Simulation summary

crystal; case; theory; largest Cl–Zr–S bond angle [°]
gaseous ZrCl3(StBu); name: (tert-butanethiolato)trichlorozirconium; ωB97X-D3(BJ); 113